DFT results

formula & symmetry & system & functional & remark & result & lab value \\
\hline
Si2GeN4 & P21/m & neutral N vacancy (site 4 of 4), 28-atom cell, from the pure elements & DFT (PBEsol) & doubtful: it includes the strain energy of another functional's geometry & formation enthalpy 5.3 eV & - \\
hexagonal MoVS$_2$Se$_2$ & P$\bar{6}$m2, No. 187 & - & PBE+D3(BJ) & - & DOS within ~0.4 eV of E$_F$ 0.384 states/eV per atom; spin polarization around the Fermi energy -26.24 %; largest on-site spin moment 0.684 Bohr magnetons & - \\
IrNiSi2 & Pmn21 & (010) surface, 10.5 Å film & MACE-MPA-0 (machine-learned potential) & - & surface energy σ 2.1 J/m2 & - \\
orthorhombic MgInAl$_2$Si$_2$ & Pmn2$_1$, No. 31 & Sn incorporated on the Si sublattice (next to 4 Al, 2 In and 3 Mg), 1 out of 8 & DFT-LDA & - & DOS within ~0.4 eV of E$_F$ 0.354 states/eV per atom & - \\
orthorhombic La$_4$CrWO$_{12}$ & Amm2, No. 38 & - & PET-MAD-S 1.6 (machine-learned potential) & doubtful: the cell and its end members may not have kept one structure & mixing enthalpy with respect to I$\bar{4}$2m La$_2$CrO$_6$ and I$\bar{4}$2m La$_2$WO$_6$ 5.308 meV/atom & - \\
monoclinic ordered Si$_{0.25}$Ge$_{0.75}$O$_2$ & C2, No. 5 & neutral Ge interstitial, 24 atoms per supercell, pure elements as reference & r2SCAN meta-GGA & - & formation enthalpy 2.0 eV & - \\
Bi2Te3 & R-3m & sheet, 1 layer & DFT-LDA & - & ionisation energy 5.4 eV & Bi2Te3 (R-3m): ionisation energy 5.3 eV (photoemission threshold) \\
monoclinic Cd$_2$Hg$_3$ZnTe$_6$ & Cm, No. 8 & (0 1 0) surface plane, slab thickness = 20.2 Å & WC & doubtful: it includes the strain energy of another functional's geometry & surface energy σ 0.2 J/m2 & - \\
trigonal ordered In$_{0.5}$Al$_{0.5}$N & P3m1, No. 156 & neutral Al-site vacancy, 36 atoms per supercell, pure elements as reference & MACE-MPA-0 (machine-learned potential) & - & formation enthalpy 7.9 eV & - \\
monoclinic MoCrSi$_2$ & P2$_1$, No. 4 & - & PET-OMat-S (machine-learned potential) & - & bulk elastic modulus 185 GPa & - \\
trigonal ordered In$_{0.5}$Ga$_{0.5}$Sb & P3m1, No. 156 & (11$\bar{2}$0) surface plane, slab thickness = 6.8 Å & r2SCAN meta-GGA & - & surface energy σ 0.4 J/m2 & - \\
GeSn7 & P-43m & P substituting for Ge, 1 in 4 & DFT (PBE) & doubtful & substitutional energy 0.2 eV & - \\
zinc blende GaN & F$\bar{4}$3m, No. 216 & (1 1 0) surface plane, slab thickness = 11.1 Å & r2SCAN meta-GGA & - & mean nearest-neighbor separation 1.911 angstrom; z$_{max}$ − z$_{min}$ of the slab's atomic positions 9.585 angstrom; shortest interatomic contact 1.840 angstrom & - \\
monoclinic InGaO$_3$ & - & - & DFT-LDA & - & calculated energy band gap 1.2 eV & band gap 3.3 eV (β-Ga2O3 type, approximate) \\
trigonal EuIn$_2$Bi$_2$ & P$\bar{3}$m1, No. 164 & (10$\bar{1}$0) surface plane, slab thickness = 9.2 Å & DFT (PBEsol) & doubtful & DOS within ~0.2 eV of E$_F$ 0.710 states/eV per atom; spin polarization around the Fermi energy 44.60 % & - \\
TiTaSi4 & F222 & neutral Ti vacancy, 36-atom cell & r2SCAN meta-GGA & - & average displacement of first-nearest-neighbor atoms away from the defect site -0.029 angstrom; maximum displacement of a host atom from its unrelaxed position 0.145 angstrom & - \\
trigonal ordered Ge$_{0.75}$Sn$_{0.25}$ & P3m1, No. 156 & Ga incorporated on the Ge sublattice (next to 1 Ge and 3 Sn), 1 out of 27 & DFT (PBEsol) & - & substitutional energy 0.0 eV & - \\
alpha-cristobalite SiO2 & P41212 & (001) surface, 8.8 Å film & WC & - & electron affinity (EA) 4.3 eV & SiO2 (amorphous): electron affinity 0.9 eV (300 K, approximate) \\
orthorhombic MnCoB$_2$ & Pmn2$_1$, No. 31 & - & SevenNet-0 (machine-learned potential) & - & Hill-averaged shear modulus G$_H$ 75.93 GPa; Young's modulus (Voigt–Reuss–Hill average) 206.8 GPa & - \\
Na2SrCdSb2 & Pmc21 & - & r²SCAN+rVV10 & - & calculated widest DOS gap near the Fermi level E$_F$ 0.616 eV; calculated HOMO-LUMO gap 0.616 eV & - \\
L11 PtCo & - & (11$\bar{2}$0) surface plane, slab thickness = 8.1 Å & DFT (PBEsol) & - & E$_{vac}$ − E$_F$ 5.0 eV & - \\
Hg2SeTe & P3m1 & (11-20) surface, 4.5 Å film & PET-MAD-S 1.6 (machine-learned potential) & - & surface energy σ 0.1 J/m2 & - \\
tetragonal HfZrTiSiO$_8$ & I$\bar{4}$m2, No. 119 & - & HSE03 & - & calculated energy band gap 5.1 eV & - \\
orthorhombic ordered NiGe$_{0.5}$Si$_{0.5}$ & Pmm2, No. 25 & (1 1 0) surface plane, slab thickness = 6.8 Å & DFT-LDA & - & DOS within ~0.2 eV of E$_F$ 0.371 states/eV per atom & - \\